- hcp Ru [P63/mmc], -0.8% biaxial strain in the (10-10) plane: PW91 lowest ω_opt(Γ) (< 0 if imaginary) 195.0 cm⁻¹
- SnSSe [P6_3mc, #186]: PBE+D3(BJ) lowest ω_opt(Γ) (< 0 if imaginary) 24.27 cm⁻¹
- TaWRu [P3m1, #156]: PET-OMat-S (machine-learned potential) lowest ω_opt(Γ) (< 0 if imaginary) -30.53 cm⁻¹
- YGa3 [Pm-3m, #221], constrained to the ScGa3 lattice: PET-OMAD-S (machine-learned potential) lowest ω_opt(Γ) (< 0 if imaginary) 118.1 cm⁻¹
- hexagonal diamond Si [P63/mmc], +4.5% biaxial strain in the (0001) plane: EDIP (force field) lowest ω_opt(Γ) (< 0 if imaginary) 170.6 cm⁻¹
- marcasite-type RuAs2 [Pnnm]: SevenNet-0 (machine-learned potential) lowest ω_opt(Γ) (< 0 if imaginary) 63.52 cm⁻¹
- GaP, +3% shear, axes [110] and [001]: PBEsol+D3(BJ) lowest ω_opt(Γ) (< 0 if imaginary) 372.4 cm⁻¹
- ordered Cd0.5Zn0.5S [P-4m2, #115], +2.25% (001) biaxial strain, out-of-plane dimension fixed: DFT-PBEsol lowest ω_opt(Γ) (< 0 if imaginary) 73.56 cm⁻¹
- FePt3Si4 [R3, #146]: SevenNet-l3i5 (machine-learned potential) lowest ω_opt(Γ) (< 0 if imaginary) 71.28 cm⁻¹
- PbCdSeTe [R3m, #160]: DFT (LDA) lowest ω_opt(Γ) (< 0 if imaginary) 60.12 cm⁻¹
- MgB2Si2 [Pnnm]: DFT-PBEsol lowest ω_opt(Γ) (< 0 if imaginary) 123.9 cm⁻¹
- CaSnO3 [Pm-3m, #221], constrained to the SrSnO3 lattice: DFT-PBE lowest ω_opt(Γ) (< 0 if imaginary) -145.5 cm⁻¹
- GaAl2NP2 [P3m1, #156]: DFT-PBE lowest ω_opt(Γ) (< 0 if imaginary) 85.31 cm⁻¹
- ordered Hf0.5Zr0.5Se2 [I-4m2, #119], -3% uniaxial deformation along [001]: DFT-PBEsol lowest ω_opt(Γ) (< 0 if imaginary) 15.47 cm⁻¹
- CuO [P42/mmc], +2.4% uniaxial strain along [001]: DFT-PBE lowest ω_opt(Γ) (< 0 if imaginary) 172.7 cm⁻¹
- CdPb4Se5 [I-4m2, #119]: GFN1-xTB (tight binding) lowest ω_opt(Γ) (< 0 if imaginary) -32.63 cm⁻¹
- CaHfO2 [R3m, #160]: MACE-MPA-0 (machine-learned potential) lowest ω_opt(Γ) (< 0 if imaginary) 95.27 cm⁻¹
- Ba2ZrSnO6 [P4/mmm, #123], +3% (100) biaxial strain, out-of-plane dimension fixed: DFT-PBEsol lowest ω_opt(Γ) (< 0 if imaginary) 72.92 cm⁻¹, relative permittivity εr (electronic contribution, averaged over directions) 4.926
- PtCu [P4/mmm, #123], external pressure of 9 GPa: DFT-PBEsol lowest ω_opt(Γ) (< 0 if imaginary) 187.0 cm⁻¹
- NbFeSb half-Heusler: DFT-r2SCAN lowest ω_opt(Γ) (< 0 if imaginary) 208.4 cm⁻¹
- PtPdSi [F-43m, #216], +1.5% uniaxial deformation along [001]: PET-MAD-S 1.6 (machine-learned potential) lowest ω_opt(Γ) (< 0 if imaginary) 157.9 cm⁻¹
- Li2TaSbO6 [C2/m, #12]: PET-OMat-S (machine-learned potential) lowest ω_opt(Γ) (< 0 if imaginary) 23.71 cm⁻¹
- Ba2TiMoO6 [Fm-3m, #225]: DFT-PBEsol lowest ω_opt(Γ) (< 0 if imaginary) 125.6 cm⁻¹
- ZnSnAs2 [I-42d, #122], constrained to the ZnSnSb2 lattice: PET-MAD-S 1.6 (machine-learned potential) lowest ω_opt(Γ) (< 0 if imaginary) 72.51 cm⁻¹
- ordered In0.75Ga0.25Se [Cmmm, #65]: DFT-r2SCAN lowest ω_opt(Γ) (< 0 if imaginary) 50.30 cm⁻¹
- Ga5Sb4Bi [I-4m2, #119], constrained to the In5Sb4Bi lattice: PET-OMAD-S (machine-learned potential) lowest ω_opt(Γ) (< 0 if imaginary) 37.61 cm⁻¹
- ordered PbZnS0.5Te1.5 [Pm, #6]: PET-OMAD-S (machine-learned potential) lowest ω_opt(Γ) (< 0 if imaginary) 27.20 cm⁻¹
- Cs2CdSnBr2Cl4 [I4/mmm, #139]: PET-MAD-S 1.6 (machine-learned potential) lowest ω_opt(Γ) (< 0 if imaginary) -34.11 cm⁻¹
- NbP [I4_1md, #109], +1.5% (100) biaxial strain, out-of-plane dimension fixed: DFT-PBEsol lowest ω_opt(Γ) (< 0 if imaginary) 177.1 cm⁻¹
- TaWCSi [R3m, #160]: DFT-PBE lowest ω_opt(Γ) (< 0 if imaginary) 122.5 cm⁻¹
- B3PAsSb [P3m1, #156]: DFT-PBEsol lowest ω_opt(Γ) (< 0 if imaginary) 101.4 cm⁻¹, relative permittivity εr (electronic contribution, averaged over directions) 10.36, isotropically averaged refractive index n(λ → ∞) 3.218
- MnFe [P4/mmm, #123], +2.4% uniaxial deformation along [001]: MACE-MPA-0 (machine-learned potential) lowest ω_opt(Γ) (< 0 if imaginary) 74.69 cm⁻¹